Simulation summary

Calculations on an unsupported 6-cation-layer HfO₂ (010) slab cleaved from the monoclinic P21/c phase (each face with 2 O exchanged for NH per 26 Å²) with HSE06 on r2SCAN+rVV10 geometries (remark: not checked against measurements; sensitive to the arrangement of H; the k-mesh can miss a band edge) yield a depth of the bulk conduction band minimum below the mean vacuum level of the two faces of 0.78 eV.

Calculations on a free-standing (101) slab of polar orthorhombic (Pca21) Hf₀.₅Zr₀.₅O₂ with 4 cation layers ((1×2) slab polarized along c, alternating planes of hafnium and zirconium, 1 O²⁻ per 74 Å² cell taken from the negative face and placed on the positive face) with r2SCAN+rVV10 (remark: not checked against measurements; it may have no barrier to the lower form; only metastable; the k-mesh can miss a band edge) yield a bulk-based EA of the positively polarized surface of 2.22 eV and an electron affinity from the bulk CBM at the negative polar surface of 2.04 eV.

Calculations on a free-standing (011) film of 7 cation layers cut from antipolar orthorhombic (Pbca) ZrO2 (indexed on a 10.1 × 5.3 × 5.1 Å cell, bare) with one-shot HSE06 on r2SCAN+rVV10 orbitals and geometries (remark: not checked against measurements; the k-mesh can miss a band edge) yield a depth of the bulk conduction band minimum below the mean vacuum level of the two faces of 2.11 eV.

Calculations on an unsupported ultrathin film of rutile-phase GeO₂ (P42/mnm) consisting of 6 cation planes parallel to (101) (biaxially strained by -2%, no adsorbates) with one-shot HSE06 on r2SCAN+rVV10 orbitals and geometries (remark: not checked against measurements; the k-mesh can miss a band edge) yield a depth of the bulk conduction band minimum below the mean vacuum level of the two faces of 4.97 eV.

Calculations on an unsupported ultrathin film of rutile-phase TiO₂ (P42/mnm) consisting of 16 cation planes parallel to (001) (without adsorbed species) with one-shot HSE06 on r2SCAN+rVV10 orbitals and geometries (remark: not checked against measurements; one-shot gaps come out too wide in this compound; the k-mesh can miss a band edge) yield a depth of the bulk conduction band minimum below the mean vacuum level of the two faces of 2.83 eV.

With one-shot HSE06 on r2SCAN+rVV10 orbitals and geometries, we obtain for a (112̄0) slab in vacuum with 7 cation layers cleaved from bulk wurtzite AlN (space group P6_3mc) (without adsorbed species) (remark: not checked against measurements; the k-mesh can miss a band edge) a depth of the bulk conduction band minimum below the mean vacuum level of the two faces of 1.23 eV.

With one-shot HSE06 on r2SCAN+rVV10 orbitals and geometries, we obtain for a free-standing α-PbO₂-type (Pbcn) SnO₂(110) slab with 6 cation layers (indices in the a, b, c = 4.7, 5.7, 5.2 Å setting, adsorbate-free) (remark: not checked against measurements; a one-shot gap may be too wide; the k-mesh can miss a band edge) an E_vac − E_CBM averaged over both faces of 5.55 eV and a calculated Eg (counting any surface states) of 2.8 eV.